{"formula": "ordered CdSe0.25Te0.75", "sg": "R3m", "case": "under biaxial strain of +3% in the (10-10) plane, other dimensions fixed", "xc": "optB88-vdW", "energy relative to the unstrained cell [meV/atom]": 15.50, "mean in-plane stress, positive in tension [GPa]": 2.199}
{"formula": "ZnBi2Te4", "case": "sheet, +2.4% biaxial strain in its plane", "xc": "PBE", "energy relative to the unstrained cell [meV/atom]": 7.033, "mean in-plane stress, positive in tension [N/m]": 1.962}
{"formula": "Au1 In4", "sg": "Ccce", "case": "under biaxial strain of +1.5% in the (001) plane, other dimensions fixed", "xc": "MACE-MPA-0 (machine-learned potential)", "energy relative to the unstrained cell [meV/atom]": 3.074, "mean in-plane stress, positive in tension [GPa]": 1.223}
{"formula": "PbGeO3 (lead metagermanate)", "sg": "Pm-3m", "case": "-2% [001] uniaxial strain", "xc": "SevenNet-0+D3(BJ) (machine-learned potential)", "energy relative to the unstrained cell [meV/atom]": 2.483, "uniaxial stress, positive in tension [GPa]": -3.500}
{"formula": "ordered Hf0.5Zr0.5O2", "sg": "P21", "case": "(100) biaxial strain, ε = -0.8%", "xc": "PET-OMAD-S (machine-learned potential)", "energy relative to the unstrained cell [meV/atom]": 1.729, "mean in-plane stress, positive in tension [GPa]": -2.979}
{"formula": "CoAuIn2", "sg": "Cmmm", "case": "+3% biaxial strain in the (100) plane, other dimensions held", "xc": "PET-OMat-S (machine-learned potential)", "energy relative to the unstrained cell [meV/atom]": 17.78, "mean in-plane stress, positive in tension [GPa]": 4.232}
{"formula": "Ag1 Br6 Rb2 Sc1", "sg": "Fm-3m", "case": "(111) biaxial strain, ε = +1.5%", "xc": "PET-OMat-S (machine-learned potential)", "energy relative to the unstrained cell [meV/atom]": 1.451, "mean in-plane stress, positive in tension [GPa]": 0.455}
{"formula": "cubic perovskite STO", "case": "+3% [001] uniaxial strain, lateral dimensions fixed", "xc": "PET-OMat-S (machine-learned potential)", "energy relative to the unstrained cell [meV/atom]": 9.621, "uniaxial stress, positive in tension [GPa]": 7.949}
{"formula": "Br2 Cl3 Cs2 I1 Pb2", "sg": "Pmm2", "case": "under biaxial strain of +2% in the (001) plane, other dimensions fixed", "xc": "PET-MAD-S 1.6 (machine-learned potential)", "energy relative to the unstrained cell [meV/atom]": 4.695, "mean in-plane stress, positive in tension [GPa]": 0.883}
{"formula": "titania(B)", "sg": "C2/m", "case": "+3.6% [001] uniaxial strain, lateral dimensions fixed", "xc": "Buckingham (force field)", "energy relative to the unstrained cell [meV/atom]": 15.13, "uniaxial stress, positive in tension [GPa]": 10.67}
{"formula": "Li2 Na1 O2 Rb1", "sg": "Pmn21", "case": "+2.4% [001] uniaxial strain, lateral dimensions fixed", "xc": "PET-MAD-S 1.6 (machine-learned potential)", "energy relative to the unstrained cell [meV/atom]": 0.709, "uniaxial stress, positive in tension [GPa]": 0.591}
{"formula": "Ni2 Pd1 Pt1 Si4", "sg": "Pm", "case": "(010) biaxial strain, ε = +1.6%", "xc": "PBEsol", "remark": "doubtful", "energy relative to the unstrained cell [meV/atom]": 4.016}